At the DFT (PBEsol) level, the band of the O-H stretch of weakly hydrogen-bonded OH bonded to Si (the higher in wavenumber of 2 such; 2 modes per cell) at the reacting site before the step O-SiMe3* + Si2Cl6 → O-Si(SiCl3)Cl2* + SiMe3Cl (earlier: SiMe3(NMe2) binds at O-H and loses NMe2 as HNMe2; SiCl3 = trichlorosilyl) on alpha-cristobalite SiO2 (101) surface carrying 4.9 × 10¹⁴ single silanols/cm² (1.6 nm² supercell) (remark: such values missed their lab check in r2SCAN+rVV10) shows an intensity-weighted band centre (harmonic) of 3575 cm-1.